First-principles data

Calculations on HfLa3LiO9Ti (001) (space group P-1, #2) with r2SCAN yield a surface energy per unit area of 1.23 J/m2.
With r2SCAN, we obtain for BaIr2Ni3O12 (01-12) (space group P-3, #147) a surface energy per unit area of 0.90 J/m2.
Calculations on ordered Ba1.5Sr0.5TaMoO6 (210) (space group Pn-3m, #224) with r2SCAN (remark: may be polar) yield a surface energy per unit area of 1.58 J/m2.
With r2SCAN+rVV10, we obtain for the (310) surface of Zn2SnSb2 (space group C2/m) a surface energy per unit area of 0.58 J/m2.
With r2SCAN, we obtain for Co6NiPt (211) (space group Fm-3m, #225) a surface energy per unit area of 2.41 J/m2.
With r2SCAN, we obtain for Mn11Nb4V3 (01-12) (space group P-3m1, #164) a surface energy per unit area of 2.33 J/m2.
With r2SCAN, we obtain for the (0001) surface of Mn6O6TeF6 (space group R-3) a surface energy per unit area of 0.54 J/m2.
Calculations on epsilon-InSe (10-13) with r2SCAN+rVV10 yield a surface energy per unit area of 0.63 J/m2.
Calculations on Mn12N5Ti12 (100) (space group F-43m, #216) with PBEsol yield a surface energy per unit area of 3.03 J/m2.
With r2SCAN, we obtain for the (121) surface of Ni2CrS4 (space group Imma) a surface energy per unit area of 0.84 J/m2.
With r2SCAN, we obtain for the (130) surface of LuMn4C4 (space group I4/m) a surface energy per unit area of 1.63 J/m2.
Calculations on the (103) surface of RbCuMnSe2 (space group I-4m2) with r2SCAN (remark: may be polar) yield a surface energy per unit area of 0.39 J/m2.